{"formula": "AlGaAsSb", "sg": "P3m1", "case": "-1.5% biaxial strain in the (0001) plane", "xc": "PBE0", "remark": "doubtful: the run may have ended in a false, metastable or unconverged electronic or spin state", "calculated minimum direct energy gap [eV]": 0.484}
{"formula": "GaScN₂", "sg": "P4/mmm", "xc": "r2SCAN meta-GGA", "volume [Å³/atom]": 10.6}
{"formula": "Zn₄S₃Se", "sg": "P3m1", "xc": "DFT (PBE)", "E_form [eV/atom]": -0.77}
{"formula": "WTiO₅", "sg": "Pmn2₁", "case": "+0.75% biaxial strain in the (100) plane", "xc": "DFT (PBE)", "cell parameter a [angstrom]": 3.797, "unit-cell edge length b [angstrom]": 3.948, "unit-cell parameter c [angstrom]": 12.79, "density ρ [g/cm^3]": 5.400, "average nearest-neighbour interatomic distance [angstrom]": 1.815, "minimum first-shell coordination distance d_min of W [angstrom]": 1.772}
{"formula": "AlGaNP", "sg": "P3m1", "case": "+1.2% uniaxial strain along [11-20]", "xc": "DFT-LDA", "remark": "without LO-TO splitting", "highest Γ-point phonon frequency [cm⁻¹]": 670}
{"formula": "CsBiF4", "sg": "R-3m", "case": "at 6 GPa", "xc": "r2SCAN meta-GGA", "volume [Å³/atom]": 18.0}
{"formula": "PbTiBa₂O₆", "sg": "Fm3̄m", "xc": "DFT (PBEsol)", "remark": "doubtful: the cell's symmetry or starting geometry may have kept it from a lower structure", "ε(0)": 49.5}
{"formula": "Ge₃SiO₈", "sg": "C2/m", "case": "-2.4% uniaxial strain along [100]", "xc": "PBEsol+D3", "strain-induced change in total energy [meV per atom]": 2.636, "axial stress under uniaxial loading (tensile positive) [GPa]": -4.075}
{"formula": "GaScYN₃", "sg": "I4mm", "xc": "DFT (PBEsol)", "E_form [eV/atom]": -1.25}
{"formula": "MnPS3", "sg": "C2/m", "xc": "AM05", "calculated minimum direct energy gap [eV]": 1.058, "expt.": "optical gap 3.0 eV (monoclinic)"}
{"formula": "VTa₅N₃", "sg": "Cm", "xc": "SCAN", "remark": "doubtful: it includes the strain energy of another functional's geometry", "E_form [eV/atom]": -0.97}
{"formula": "HfZr2N3", "sg": "P-3m1", "case": "+0.5% uniaxial strain along [11-20]", "xc": "r2SCAN meta-GGA", "mean lateral strain ε_lat [%]": -0.102}
{"formula": "SnHf₂S₃Se₃", "case": "freestanding sheet, +3% biaxial strain in its plane", "xc": "GLLB-SC", "hole effective mass m_h* harmonically averaged over directions [m_e]": 0.312}
{"formula": "PbMgS₂", "sg": "P4/mmm", "xc": "HSEsol", "calculated E_g [eV]": 0.00}
{"formula": "Al₃Ga₃As₅Sb", "sg": "Cm", "xc": "PBE+D3(BJ)", "volume [Å³/atom]": 24.0}
{"formula": "VTaO4", "sg": "P-4m2", "xc": "PW91", "maximum spin magnetic moment on a single atom [Bohr magnetons]": 1.789}